First-principles data

Calculations on ordered Ge0.375Si0.625 in R3m, #160 (uniaxial strain ε = +1.6% along [0001]) with PET-OMAD-S (machine-learned potential) yield an E_strained − E_unstrained of 2.254 meV per atom and a longitudinal stress in uniaxial tension (+) or compression (−) of 2.178 GPa.

Calculations on ordered InSeBr0.5I0.5 in Cm, #8 with LDA (remark: doubtful: it relaxed to a cell whose proportions differ from the given one's by over 8%) yield an isotropic shear modulus μ (Hill approximation) of 8.40 GPa, an aggregate Young's modulus Y (VRH) of 22.23 GPa and a VRH Poisson's ratio of 0.324.

With PET-OMat-S (machine-learned potential), we obtain for V3Pd2 in I4/mmm a heat of formation of -0.21 eV per atom.

With rVV10, we obtain for tetragonal H4NBr an ω_max(Γ) of the simulation cell of 3139 cm⁻¹.

With HSE06, we obtain for ordered In0.2Al0.8Sb0.8As0.2 in Cm, #8 a volumetric mass density of 4.505 g/cc, a mean nearest-neighbour (NN) spacing of 2.610 Å, a lattice parameter a of 14.38 Å, a unit-cell parameter b of 4.343 Å, a lattice parameter c of 10.65 Å and a conventional unit cell angle β of 119.5 deg.

With OFR2, we obtain for In3GaPSb3 in R3m (at 2 GPa) an electronic density of states near the Fermi level (within about 0.2 eV) of 0.035 states/eV per atom.

Calculations on ScLaN2 in R3m, #160 with HSE06 yield a calculated energy band gap of 0.58 eV.

Calculations on AlBi3Se6 in R3m, #160 with GFN1-xTB (tight binding) (remark: without LO-TO splitting) yield a highest optical phonon frequency at Γ of 277 cm⁻¹.

Calculations on ordered In0.2Ga0.8P0.4Sb0.6 in I-4m2, #119 with r²SCAN yield a calculated energy band gap of 0.33 eV.

Calculations on Al2AuZr in P4/mmm, #123 with OFR2 yield an average volume per atom of 17.1 Å³/atom.

Calculations on Sn6SiC in P3m1, #156 with HISS+SOC yield a calculated energy band gap of 0.00 eV.

Calculations on Sn2GeS2Se4 in P3m1, #156 with rVV10 yield a heat of formation of -0.26 eV per atom.